DFT results

crystal, space group, system, theory, remark, result
PbNaH, P2_1/m, -, GGA-PBEsol, -, lowest optical phonon at the zone centre (negative if imaginary) 60.82 cm⁻¹
OF2, I4_1/amd, under 1 GPa pressure, r2SCAN+D3(BJ), without LO-TO splitting, highest zone-center phonon 1018 cm-1
In4ScN5, I-4m2, -, DFT-LDA, -, hole mass (harmonic mean over directions) 0.555 m_e
Rb2TeBr4I2, I4/m, -, HSE, without LO-TO splitting, highest zone-center phonon 180 cm-1